First-principles data

rhombohedral Ni2 Pd2 Pt1 [R-3m] by r2SCAN meta-GGA -> heat of formation -0.05 eV atom⁻¹
Sb2Po2Se [R-3m] by r²SCAN+rVV10 -> K0 35 GPa
triclinic Cu1 Ni9 O10 [P-1] by r²SCAN+U -> heat of formation -1.17 eV atom⁻¹
orthorhombic Cd2 Hg1 Te3 [Imm2] by HSE06 with spin-orbit coupling -> ΔEg (smallest vertical gap minus band gap, HSE06 with SOC) 0.00 eV, spin–orbit lowering of the HSE06 gap Eg 0.30 eV
trigonal Ca2 F12 Li2 Lu1 Nd1 (10-10) [P3] by r2SCAN meta-GGA -> surface energy σ 0.69 J/m²
orthorhombic Al1 Ga1 Mn1 Te4 [Pmn21] by r²SCAN+rVV10 -> spin-spiral energy gain over the lowest collinear state 6.9 meV per magnetic atom, spin-spiral rotation angle per unit length 314 ° per nm, spin-spiral period 11 Å, spin-spiral turn angle between the closest neighbors that turn, measured from collinear alignment 48 deg
orthorhombic Al1 Mn1 Si2 [Cmcm] by r2SCAN meta-GGA -> calculated density 4.50 g/cm^3, formation energy with respect to competing phases 85 meV/atom, cohesive energy Ec 4.19 eV atom⁻¹, DOS at the Fermi level 0.03 per eV per atom
cubic Bi4 Co1 Pd3 Sc4 [P-43m] by r²SCAN+rVV10 -> calculated density 8.91 g/cm^3, formation energy with respect to competing phases 46 meV/atom, cohesive energy Ec 4.56 eV atom⁻¹, DOS at the Fermi level 0.41 per eV per atom
monoclinic Ba2 Sb2 Te5 [P21] by r2SCAN meta-GGA -> calculated density 5.58 g/cm^3, formation energy with respect to competing phases 6 meV/atom, cohesive energy Ec 3.29 eV atom⁻¹
hexagonal iron germanide [P6/mmm] by r²SCAN with spin-orbit coupling in second variation -> orbital moment mL of the most magnetic atom calculated with r²SCAN 0.045 μB
LaZn3Bi2Sb [R3m] by r²SCAN+D4 -> volume per atom 28.3 A^3/atom
monoclinic As2 Se3 Y4 [C2/m] by r²SCAN+rVV10 -> theoretical smallest valence-to-conduction band separation at the same k-point 0.47 eV
triclinic Ga1 In1 Ni2 O5 [P-1] by r²SCAN+U (remark: the magnetic order is undecided) -> net magnetic moment μ 0.22 μ_B/atom
rhombohedral Mn4 Nb1 Zr1 [R3m] by r2SCAN meta-GGA -> K0 87 GPa
monoclinic S2 Sc2 Se1 [C2/m] by r2SCAN meta-GGA -> heat of formation -2.12 eV atom⁻¹
tetragonal Co4 Cr4 Ga3 [I4/mmm], double counting: fixed, kelvin: 600 by PBEsol+DMFT at 600 K with a fixed double counting -> minimum of the magnetic-ion character at the VBM and at the CBM (DMFT, 0 if gapless or if the gap is set by a wide band) 0.00 %